Simulation summary

Formula  Symmetry  Functional  Shear modulus [GPa]  Young's modulus [GPa]
TlIn3P4  P-43m  r2SCAN  33  84
MgBe$_4$Se$_2$S$_3$  Cmc2$_1$, #36  r²SCAN+rVV10  47  118